Q: What does r2SCAN give for Ni7Sc3Si5 [Fmm2]?
A: The total magnetic moment per atom is 0.00 μB per atom.

Q: What does a learned potential, which relaxed it where DFT didn't give for NiCs3O6 [Imma]?
A: The MLIP equilibrium volume V_0 is 22.69 Å3/atom, the formation energy after relaxation with a machine-learned potential only is -1.011 eV atom⁻¹ and the energy above the convex hull after relaxation with a machine-learned potential alone is 107 meV atom⁻¹.